First-principles data

PBE predicts that rutile titanium dioxide (space group P4_2/mnm, tetragonal) (+2.4% biaxial strain in the (110) plane) has a strain normal to the (110) plane of -0.828 %. PBEsol predicts that VTiO4 (space group I-4m2, tetragonal) (+1% biaxial strain in the (110) plane) has a strain normal to the (110) plane of -1.043 %. PBEsol gives EuLaP2O8 (space group I-4m2, tetragonal) (+2% biaxial strain in the (110) plane) a strain normal to the (110) plane of -3.123 %. LDA gives KHF2 (potassium hydrogen difluoride) (space group I4/mcm, tetragonal) (-2.4% biaxial strain in the (110) plane) a strain normal to the (110) plane of 1.797 %. r2SCAN gives ZrTi2CN2 (space group I4/mmm, tetragonal) (-3% biaxial strain in the (110) plane) a strain normal to the (110) plane of 1.472 %. PBEsol gives AlGa2As3 (space group P-4m2, tetragonal) (+1.5% biaxial strain in the (110) plane) a strain normal to the (110) plane of -1.460 %. r2SCAN predicts that NbHf3O8 (space group P-4m2, tetragonal) (-1.6% biaxial strain in the (110) plane) has a strain normal to the (110) plane of 0.767 %. r2SCAN gives LuBa2Cu3O6 (space group P4/mmm) (+1% biaxial strain in the (110) plane) a strain normal to the (110) plane of -0.521 %. PBE gives VMoC2 (space group P4/mmm) (+1.5% biaxial strain in the (110) plane) a strain normal to the (110) plane of -0.663 %. PBE gives CuAu-ordered Al0.5Ga0.5As (+1.5% biaxial strain in the (110) plane) a strain normal to the (110) plane of -1.364 %. PBE predicts that Ni6FeMn (space group P4/mmm, tetragonal) (-2.4% biaxial strain in the (110) plane) has a strain normal to the (110) plane of 1.780 %. PBE predicts that ThCr2Si2-type Ba122 (-0.75% biaxial strain in the (110) plane) (remark: doubtful) has a strain normal to the (110) plane of 0.466 %. PBEsol gives TaVO4 (space group I-4m2, tetragonal) (-1% biaxial strain in the (110) plane) a strain normal to the (110) plane of 1.085 %. PBEsol predicts that IrLaKO4 (space group I4mm, tetragonal) (+1.5% biaxial strain in the (110) plane) has a strain normal to the (110) plane of -1.406 %. PBEsol predicts that Ni2CuZn3 (space group P4/mmm) (-2% biaxial strain in the (110) plane) has a strain normal to the (110) plane of 1.935 %. PBE predicts that rutile SnO2 (space group P42/mnm) (-1.2% biaxial strain in the (110) plane) has a strain normal to the (110) plane of 0.434 %.